DFT results

BaScSi (P4/nmm) / hybrid DFT (HSE06) / calculated bandgap energy: 0.00 eV
Se4VZr (P2/m), sheet, 2 layers / r²SCAN+D3(BJ) / calculated bandgap energy: 0.00 eV